First-principles data

| compound | symmetry | functional | remark | highest zone-center phonon frequency [cm⁻¹] |
|---|---|---|---|---|
| CaGaLi$_{3}$Te$_{4}$ | P$\bar{4}$3m, cubic | PET-OMAD-S (machine-learned potential) | without LO-TO splitting | 391 |
| rock salt CTa | Fm$\bar{3}$m, cubic | WC | without LO-TO splitting | 558 |